Simulation summary

interstitial carbon close to the interface of SiO2 with the (11-20) face of 4H-SiC, 0.7 Å into the amorphous SiO2 from interface 2, bonded to 1 C + 1 O at charge +2, bonded to 1 C + 1 O + 1 Si at charge -2 | HSE06 (remark: one site in one model; one charge is only metastable; this method missed its lab check) | E(-1/-2) − EV in terms of the 4H-SiC valence band edge 4.12 eV | depth of the -1/-2 charge transition level below the conduction band edge of 4H-SiC -0.99 eV | Fermi level above the amorphous SiO2 VBM at which charge states -1 and -2 have equal formation energy 6.24 eV | (-1/-2) charge transition level below the CBM of amorphous SiO2 1.23 eV